First-principles data

Within HISS, V_O near the SiO2/relaxed Si0.5Ge0.5(001) interface (2-coordinated site (all Si) in amorphous SiO2, 0.0 Å away from interface 1) (remark: one site in one model; one charge is only metastable; the same calculation in HSE06 missed its lab check) is found to have a thermodynamic charge transition level ε(0/-1) referenced to the Si0.5Ge0.5 valence band maximum of 3.79 eV, a thermodynamic charge transition level ε(0/-2) referenced to the Si0.5Ge0.5 valence band maximum of 2.68 eV and a thermodynamic charge transition level ε(-1/-2) referenced to the Si0.5Ge0.5 valence band maximum of 1.56 eV.
a Si dangling bond (backed by two Si and one Ge) with N in place of the Si near the interface of HfO2/SiO2 on Si0.5Ge0.5(001) strained to Si (0.6 Å into the Si0.5Ge0.5 from interface 1, its upper (001) face against SiO2) was studied in HSE06 (remark: one site in one model; one charge is only metastable; this method missed its lab check), where its thermodynamic charge transition level ε(-1/-2) referenced to the Si0.5Ge0.5 valence band maximum equals 0.79 eV.